Simulation summary

Task: estimate the LDA result for Cl6 K1 Mn1 Na1 (P312).
Answer: magnetic moment 0.33 μB/atom

Task: estimate the PBEsol result for Mg1 Se5 Te2 Zn6 (R3m) (-1.6% biaxial strain parallel to (0001)).
Answer: volume 24.0 Å³/atom

Task: estimate the OFR2 result for Br2 Cl4 Rb2 Te1 (I4/mmm).
Answer: volume 30.4 Å³/atom

Q: What does PET-OMat-S (machine-learned potential) give for In1 Pd2 Zn1 (Fm-3m)?
A: The volume is 16.3 Å³/atom.